Computed values

Cd3 Mg2 S4 Te1 [No. 119], point defect V(Cd), site 4e at 0 0 0.19 | r²SCAN+rVV10 with HSE06 band edges (remark: further charges may be stable) | (-1/-2) thermodynamic transition level above the valence band edge: 1.27 eV | (-1/-2) thermodynamic transition level below the conduction band edge: 0.50 eV
beta-Mg2P2O7 [No. 12], point defect Mg(i) | HSE06 (remark: further charges may be stable) | (+2/0) thermodynamic transition level above the valence band edge: 4.98 eV | (+2/0) thermodynamic transition level below the conduction band edge: 2.51 eV
ReO3-type ScF3, point defect Hf(Sc) | r²SCAN with HSE06 band edges (remark: further charges may be stable) | (+1/0) thermodynamic transition level above the valence band edge: 7.48 eV | (+1/0) thermodynamic transition level below the conduction band edge: 1.32 eV
Ruddlesden-Popper Sr2SnO4 [I4/mmm], interstitial O | HSE06 | (+1/0) thermodynamic transition level above the valence band edge: 0.65 eV | (+1/0) thermodynamic transition level below the conduction band edge: 3.85 eV | (0/-2) thermodynamic transition level above the valence band edge: 2.58 eV | (0/-2) thermodynamic transition level below the conduction band edge: 1.93 eV